MoPd₃ (112̄0) surface (R3̄m), film thickness 11.0 Å | r²SCAN | work function Φ: 4.48 eV
Sc₂ZrN₃ (101̄0) surface (P3̄m1), film thickness 8.3 Å | optB88-vdW | work function Φ: 3.48 eV
TiTa₂Nb₂ (110) surface (C2/m), film thickness 8.7 Å | HISS | work function Φ: 3.91 eV
BaMgAu (101) surface (P4/nmm), film thickness 7.9 Å | HSE06 | work function Φ: 3.27 eV
Rh5InAl4 (P4/mmm), (101) surface, 8.7 Å film | r²SCAN+D3(BJ)-ATM | work function Φ: 3.81 eV
Sc₂TiMnSi₂ (001) surface (P4̄m2), film thickness 14.1 Å | MS0 (remark: doubtful) | work function Φ: 2.76 eV
Mg₄RhPd₂Au (112̄0) surface (R3̄m), film thickness 4.5 Å | r²SCAN | work function Φ: 3.85 eV
YScSb₂ (100) surface (Pmmn), film thickness 8.4 Å | LDA | work function Φ: 4.32 eV